With r2SCAN+U, we obtain for monoclinic CrV4O4F2 (P2/m, No. 10) an energy of formation of -2.3 eV per atom.
Calculations on tetragonal BaHo2PdO5 (P4/mbm, No. 127) with r2SCANh yield an energy of formation of -3.0 eV per atom.
With r2SCAN+U, we obtain for monoclinic AgMoO2F4 (C2/m, No. 12) an energy of formation of -1.9 eV per atom.
Calculations on cubic BiIrSe (P213, No. 198) with r2SCAN+D4 yield an energy of formation of -0.3 eV per atom.
Calculations on rhombohedral In3Te4 (R-3m, No. 166) with r2SCAN+rVV10 yield an energy of formation of -0.4 eV per atom.
With DFT-r2SCAN, we obtain for hexagonal Sr2H3 (P63/mmc, No. 194) an energy of formation of -0.5 eV per atom.
Calculations on NaScP2Se6 (R3) with DFT-r2SCAN yield an energy of formation of -0.8 eV per atom.
With DFT-r2SCAN, we obtain for orthorhombic Ni3Bi2S2 (Pmmn, No. 59) an energy of formation of -0.3 eV per atom.